Calculated properties

| crystal | symmetry | system | functional | remark | result |
|---|---|---|---|---|---|
| PtRb4P2 | R-3m | - | r2SCAN+rVV10 shifted to the HSE06 gap | - | refractive index n (λ = 589 nm) 3.96 |
| α-vanadium pentoxide | Pmmn | oxygen-site fluorine, Wyckoff 4e, x = 0.25, y = 0.1, z = 0.49 | DD-RSH-CAM | further charges may be stable | trap level Et − Ev (0/+) 2.20 eV; trap depth Ec − Et (0/+) 2.67 eV |
| Ir3Mo | P6_3/mmc | - | r2SCAN | - | electric field gradient Vzz at Ir -3.81 ×10²¹ V/m²; EFG asymmetry parameter η at the Ir site 0.36 |
| Sn2IrY | Cmcm | 193Ir Mössbauer parameters | r2SCAN | - | Ir quadrupole splitting 1.99 mm/s; electric field gradient Vzz at Ir 12.2 ×10²¹ V/m²; EFG asymmetry parameter η at the Ir site 0.58 |
| AuSr2 | Pnnm | - | r2SCAN | - | abs(CQ) for Au 47.3 MHz; highest Au NQR frequency 23.7 MHz |
| AuLaSb2 | P4/nmm | - | rev-vdW-DF2 | - | bulk modulus 70 GPa |
| PtNb6Sb | Pm-3 | - | r2SCAN | - | elastic anisotropy (universal index) 0.47 |
| RhBa4SbO8 | Cmmm | hydrogen interstitial, Δμ at the growth limit of lowest defect ΔHf | r2SCAN with HSE06 band edges | further charges may be stable | formation energy in the +1 charge state with the Fermi level at the valence band maximum -0.52 eV |
| TaMnCuO6 | P4_2nm | - | r2SCAN | - | Weiss temperature -214 K |
| IrSi64 | R-3m | - | r2SCAN | - | electric field gradient Vzz at Ir 35.1 ×10²¹ V/m²; EFG asymmetry parameter η at the Ir site 0.00; abs(CQ) for Ir 692 MHz; highest Ir NQR frequency 346 MHz |
| HfCu2Se3 | C2/m | hafnium-site iron | DD-RSH-CAM | - | trap level Et − Ev (2-/-) 0.96 eV; trap depth Ec − Et (2-/-) 0.50 eV |
| NbN on an AlN(10-10) substrate | - | - | r2SCAN | - | interfacial energy σ 1.29 J/m2 |
| V2RuIr | P21/m | - | r2SCAN+SOC | - | Ir orbital moment for magnetization along [1 0 0.27] 0.004 μB; Ir orbital moment for magnetization along [−0.12 0 1] 0.004 μB |
| InAl3As4 | P-43m | In vacancy, in the growth that favours it most | r2SCAN with HSE06 band edges | - | formation energy in the -1 charge state with the Fermi level at the valence band maximum 3.87 eV; formation energy in the -2 charge state with the Fermi level at the valence band maximum 4.89 eV; formation energy in the -3 charge state with the Fermi level at the valence band maximum 6.25 eV |
| OsHgO4 | C2/c | - | r2SCAN+rVV10 | - | visible light transmittance of a 10 nm film 82 % |
| Ni12CoSb3 | P4/mmm | - | r2SCAN | - | mean Bader charge on cobalt atoms 0.26 e; mean Bader charge on nickel atoms -0.10 e; mean Bader charge on antimony atoms 0.32 e |
| Zr2CoIr | Amm2 | 193Ir Mössbauer spectrum | r2SCAN | - | Ir quadrupole splitting -3.79 mm/s; electric field gradient Vzz at Ir -23.7 ×10²¹ V/m²; EFG asymmetry parameter η at the Ir site 0.45 |
| Cu4Co3Hf2 | Fmmm | - | r2SCAN+SOC | - | hafnium orbital moment m_orb for S ∥ c 0.011 μB; orbital contribution to the Hf magnetic moment with spins oriented along the a axis -0.009 μB |
| AuCl | I41/amd | 197Au Mössbauer spectrum | r2SCAN+rVV10 | - | Au quadrupole splitting -3.34 mm/s; electric field gradient Vzz at Au -31.4 ×10²¹ V/m²; EFG asymmetry parameter η at the Au site 0.07 |
| PtPdCo | Cmcm | - | r2SCAN+SOC | - | magnetic anisotropy constant K 3.83 MJ/m³; E_MAE 1.0 meV per magnetic atom; μ₀H_K 12 T; hardness parameter κ 2.77; theoretical (BH)_max 125 kJ/m³ |
| Mn3Ti3Ge2Si | P-62m | - | r2SCAN+SOC | - | magnetic anisotropy constant K -0.0059 MJ/m³; E_MAE -0.0016 meV per magnetic atom |
| In2(CN2)3 | R-3c | at 300 K | r2SCAN | - | wavenumber below which modes carry 50% of the heat in a polycrystal with 100 nm grains 71 cm-1; wavenumber below which modes carry 90% of the heat in a polycrystal with 100 nm grains 239 cm-1 |
| rhombohedral perovskite lanthanum aluminate | - | oxygen-site nitrogen paired with a missing aluminum atom | HSE06 | - | association energy for Fermi level in the middle of the gap (isolated defects minus complex) -0.88 eV; association energy for Fermi level at the conduction band minimum (isolated defects minus complex) -0.99 eV |
| V2RhPt9 | P4/mmm | - | r2SCAN+SOC | - | rhodium orbital moment m_orb for S ∥ c -0.020 μB; orbital contribution to the Rh magnetic moment with spins oriented along the a axis 0.010 μB |
| Al6Sr2O11 | Pnnm | hole transport | r2SCAN+SOC | The holes are so heavy that they may hop rather than move in bands, which the calculation assumes | thermopower S with 1e+18 carriers/cm³ at 300 K 697 uV/K; thermopower S with 1e+19 carriers/cm³ at 300 K 499 uV/K; thermopower S with 1e+20 carriers/cm³ at 300 K 298 uV/K; thermopower S with 1e+21 carriers/cm³ at 300 K 77 uV/K |
| ZrRu2IrB | P4/mmm | - | r2SCAN | - | electric field gradient Vzz at Ru -5.19 ×10²¹ V/m²; EFG asymmetry parameter η at the Ru site 0.84 |
| Pt3In2 | P63/mmc | holes | r2SCAN+SOC | The undoped crystal's own electrons and holes change the coefficient by 10 μV/K or more up to 10²¹ per cm³ at 300 K, up to 10²¹ at 600 K and up to 10²¹ at 900 K, and the second set's often at heavier doping and lower temperature too. Those values, of which some even have their sign reversed, hang on the overlap, and on giving electrons and holes the same relaxation time | thermopower S with 1e+20 carriers/cm³ at 300 K 5 uV/K |
| FeNiZn2 | P4/mmm | - | r2SCAN+SOC | - | iron orbital moment m_orb for S ∥ c 0.060 μB; orbital contribution to the Fe magnetic moment with spins oriented along the a axis 0.067 μB |
| ThOSe (thorium oxyselenide) | P4/nmm | thorium self-interstitial | r2SCAN with HSE06 band edges | further charges may be stable | trap depth Ec − Et (2+/3+) 0.19 eV |
| ordered W0.5Mo0.5O3 | Amm2 | tungsten-site niobium, Δμ at the growth limit of lowest defect ΔHf | r2SCAN with HSE06 band edges | - | ΔHf (EF = E_VBM + Eg/2) 1.13 eV |
| La2Co3 | Fdd2 | - | r2SCAN+SOC | - | magnetic anisotropy constant K 0.17 MJ/m³; E_MAE 0.037 meV per magnetic atom; μ₀H_K 1.2 T; hardness parameter κ 1.33; theoretical (BH)_max 25 kJ/m³ |
| Pt2RhTa | P4/mmm | - | r2SCAN | - | electric field gradient Vzz at Ta -0.35 ×10²¹ V/m²; abs(CQ) for Ta 27.0 MHz; highest Ta NQR frequency 5.78 MHz |